Calculated properties

formula, space group, system, functional, remark, result
Ga2AlBP3Sb, P3m1, "SL with (m, n) = (1, 1)", LDA, -, average DOS within approximately ±0.4 eV of the Fermi level 0.157 states/eV per atom
ScRuGa, Imma, -, r²SCAN+rVV10, -, average DOS within approximately ±0.4 eV of the Fermi level 0.693 states/eV per atom
Mo6MgCd, P-4m2, 2 + 2 superlattice, PBEsol, "doubtful: the average over energy may be far from the value at the Fermi level itself, and can even change the other way", average DOS within approximately ±0.4 eV of the Fermi level 0.763 states/eV per atom
IrPtAl2, Fm-3m, "SL with (m, n) = (1, 1)", LDA, -, average DOS within approximately ±0.4 eV of the Fermi level 0.534 states/eV per atom
VMn2, I4/mmm, -, TM, -, average DOS within approximately ±0.4 eV of the Fermi level 1.176 states/eV per atom
Ba2Au2GaSn, Pmc21, 1 + 1 superlattice, HSE06, -, average DOS within approximately ±0.4 eV of the Fermi level 0.483 states/eV per atom
Cu2GeSTe2, Imm2, -, r2SCAN, -, average DOS within approximately ±0.4 eV of the Fermi level 0.304 states/eV per atom
Y4Ru2Zn2BC, Pmma, 2 + 2 superlattice, r2SCAN, -, average DOS within approximately ±0.4 eV of the Fermi level 0.432 states/eV per atom
NiPtAl4, Pmmn, "SL with (m, n) = (2, 2)", r2SCAN, -, average DOS within approximately ±0.4 eV of the Fermi level 0.398 states/eV per atom
SnPbTe2, P-3m1, "SL with (m, n) = (3, 3)", LDA, -, average DOS within approximately ±0.4 eV of the Fermi level 0.177 states/eV per atom
2H-NbS2, P63/mmc, -, r²SCAN+D3(BJ), -, average DOS within approximately ±0.4 eV of the Fermi level 0.689 states/eV per atom
TaNbPd, P4/mbm, "SL with (m, n) = (1, 1)", PBEsol, -, average DOS within approximately ±0.4 eV of the Fermi level 0.926 states/eV per atom
HfBi2, P4/nmm, -, rSCAN, -, average DOS within approximately ±0.4 eV of the Fermi level 0.366 states/eV per atom
Ni4BC, P-3m1, "SL with (m, n) = (2, 2)", v2-sregTM, -, average DOS within approximately ±0.4 eV of the Fermi level 0.466 states/eV per atom
3R-niobium(IV) selenide, R3m, -, HSE06+D3(BJ), -, average DOS within approximately ±0.4 eV of the Fermi level 0.593 states/eV per atom
Pd2CuNiIn4Bi2, P3m1, "SL with (m, n) = (2, 2)", HSE06, -, average DOS within approximately ±0.4 eV of the Fermi level 0.361 states/eV per atom
Sc2GeS, R-3m, -, optB88-vdW, -, average DOS within approximately ±0.4 eV of the Fermi level 0.349 states/eV per atom
Sb3Te2, R-3m, -, WC, -, average DOS within approximately ±0.4 eV of the Fermi level 0.528 states/eV per atom
Cr4AsP, P4/mmm, "SL with (m, n) = (1, 1)", r2SCAN, not the ground state, average DOS within approximately ±0.4 eV of the Fermi level 0.620 states/eV per atom; spin polarization near E_F -43.80 %; maximum spin magnetic moment on a single atom 3.116 Bohr magnetons
Nb2V2PdIn, Cmm2, "SL with (m, n) = (2, 2)", r2SCAN, -, average DOS within approximately ±0.4 eV of the Fermi level 0.757 states/eV per atom
V10PtRh, Pmma, 2 + 2 superlattice, r2SCAN, -, average DOS within approximately ±0.4 eV of the Fermi level 0.809 states/eV per atom
Mg2YLuAu4Zn4, P2/c, 2 + 2 superlattice, PBEsol, -, average DOS within approximately ±0.4 eV of the Fermi level 0.436 states/eV per atom
TiTaRe4, F-43m, -, r2SCAN, -, average DOS within approximately ±0.4 eV of the Fermi level 1.061 states/eV per atom
YTiGe, P4/nmm, -, BEEF-vdW, -, average DOS within approximately ±0.4 eV of the Fermi level 1.067 states/eV per atom